Simulation summary

1. ScYNiSiO6 (space group R3, no. 146): hybrid DFT (HSE06) highest zone-center phonon frequency of the computed cell 774.7 1/cm, largest local spin magnetic moment μ_spin 1.735 μ_B, NiY2SiO6–NiSc2SiO6 mixing energy (R-3 endmembers as reference) 8.408 meV atom⁻¹
2. InAlBP3 (space group Cm): hybrid DFT (HSE06) highest zone-center phonon frequency of the computed cell 708.6 1/cm
3. Bi2BeK2Cs2 (space group R3m, no. 160): hybrid DFT (HSE06) highest zone-center phonon frequency of the computed cell 652.4 1/cm, Cs4BeBi2–K4BeBi2 mixing energy (R-3m endmembers as reference) 16.45 meV atom⁻¹
4. Zr2FeLiO6 (space group R3, no. 146): MACE-MPA-0 (machine-learned potential) highest zone-center phonon frequency of the computed cell 656.0 1/cm
5. RhAsSe (space group P2_13, no. 198): DFT (PBEsol) highest zone-center phonon frequency of the computed cell 276.5 1/cm
6. NiLaGe3 (space group I4mm, no. 107): DFT (PBEsol) highest zone-center phonon frequency of the computed cell 267.0 1/cm
7. Hg3CdS3Te (space group R3m, no. 160): DFT (r2SCAN) highest zone-center phonon frequency of the computed cell 255.4 1/cm
8. BaGe2P2 (space group C2/m, no. 12): r2SCAN+rVV10 (remark: doubtful: differences from other cells or methods may come from unequal k-meshes, smearings or other settings) highest zone-center phonon frequency of the computed cell 303.6 1/cm
9. MgCaC4 (space group Cmmm, no. 65): DFT (PBEsol) highest zone-center phonon frequency of the computed cell 1948 1/cm
10. MnTe (space group Cmc21), +0.8% uniaxial strain along [100]: MACE-MPA-0 (machine-learned potential) highest zone-center phonon frequency of the computed cell 171.5 1/cm
11. NaAg2AuS2 (space group C2/m): DFT (r2SCAN) highest zone-center phonon frequency of the computed cell 349.0 1/cm
12. InCdPd10 (space group C2/m, no. 12): DFT (r2SCAN) highest zone-center phonon frequency of the computed cell 211.4 1/cm, Pd5In–Pd5Cd mixing energy (Cmmm endmembers as reference) -2.840 meV atom⁻¹
13. Ga2Ni8NbTi (space group P-1, no. 2): DFT (r2SCAN) highest zone-center phonon frequency of the computed cell 331.0 1/cm, TiNi4Ga–NbNi4Ga mixing energy (C2/m endmembers as reference) -0.492 meV atom⁻¹
14. CaBa2SiO5 (space group P-42m, no. 111): DFT (LDA) highest zone-center phonon frequency of the computed cell 873.6 1/cm
15. K3BrCl2F6 (space group C2/m, no. 12): DFT (PBEsol) highest zone-center phonon frequency of the computed cell 461.0 1/cm, KClF2–KBrF2 mixing energy (R-3m endmembers as reference) 0.845 meV atom⁻¹
16. rhombohedral Sb: MACE-MPA-0 (machine-learned potential) (remark: doubtful: it relaxed to a cell whose proportions differ from the given one's by over 8%) highest zone-center phonon frequency of the computed cell 163.4 1/cm
17. Ga2PAs (space group Pmc2_1, no. 26): MACE-MPA-0 (machine-learned potential) highest zone-center phonon frequency of the computed cell 340.2 1/cm
18. Ga2Se3 (space group Cm, no. 8): hybrid DFT (HSE06) highest zone-center phonon frequency of the computed cell 309.3 1/cm
19. Si4SnGe3 (space group P1, no. 1): PET-OMAD-S (machine-learned potential) highest zone-center phonon frequency of the computed cell 478.9 1/cm, SiGe–SiSn mixing energy (C2/c endmembers as reference) 14.63 meV atom⁻¹
20. AgTi3 (space group P6_3/mmc, no. 194): SevenNet-l3i5 (machine-learned potential) (remark: doubtful: it relaxed to a cell whose proportions differ from the given one's by over 8%) highest zone-center phonon frequency of the computed cell 197.2 1/cm, ΔH_mix from the P63/mmc end members Ti and Ag -22.58 meV atom⁻¹
21. Al2ScBN4 (space group Pm, no. 6): DFT (r2SCAN) highest zone-center phonon frequency of the computed cell 1020 1/cm
22. Pb4SbSe2Br (space group I4/mmm, no. 139): DFT (r2SCAN) highest zone-center phonon frequency of the computed cell 137.2 1/cm
23. β-GaN: DFT (r2SCAN) highest zone-center phonon frequency of the computed cell 688.1 1/cm
24. SnZn2O4 (space group I-42d, no. 122): DFT (r2SCAN) highest zone-center phonon frequency of the computed cell 675.4 1/cm
25. PdNi2O4 (space group Cmmm, no. 65): HSE12s (remark: not the ground state) highest zone-center phonon frequency of the computed cell 656.4 1/cm, largest local spin magnetic moment μ_spin 1.823 μ_B
26. Cd2MgSe3 (space group Cmc2_1, no. 36): DFT (PBEsol) highest zone-center phonon frequency of the computed cell 275.5 1/cm, CdSe–MgSe mixing energy (P63mc endmembers as reference) 2.356 meV atom⁻¹
27. Ga3Al2N3O3 (space group Pmm2, no. 25): DFT (r2SCAN) highest zone-center phonon frequency of the computed cell 883.4 1/cm, Al5N3O3–Ga5N3O3 mixing energy (Pmm2 endmembers as reference) 24.58 meV atom⁻¹
28. Sr2SbAsH2 (space group Pm, no. 6): rev-vdW-DF2 highest zone-center phonon frequency of the computed cell 1777 1/cm
29. Pt3KCsSe4 (space group Fmm2, no. 42): rev-vdW-DF2 (remark: doubtful: it relaxed to a cell whose proportions differ from the given one's by over 8%) highest zone-center phonon frequency of the computed cell 228.2 1/cm, K2Pt3Se4–Cs2Pt3Se4 mixing energy (Fmmm endmembers as reference) 8.159 meV atom⁻¹
30. ScLiI4 (space group P2/m, no. 10): rVV10 highest zone-center phonon frequency of the computed cell 270.6 1/cm
31. Ag2CuRbTeSe (space group Cm, no. 8): DFT (PBEsol) highest zone-center phonon frequency of the computed cell 298.1 1/cm, RbCu3TeSe–RbAg3TeSe mixing energy (P3m1 endmembers as reference) -4.646 meV atom⁻¹, hole effective mass (harmonic mean over directions) 0.481 mₑ, arithmetic mean of the Voigt and Reuss shear moduli 8.73 GPa, aggregate Young's modulus Y (VRH) 21.88 GPa, Poisson's ratio (Voigt–Reuss–Hill average) 0.254
32. ZnMgS2 (space group I-42d, no. 122): r2SCAN+D3(BJ) highest zone-center phonon frequency of the computed cell 365.3 1/cm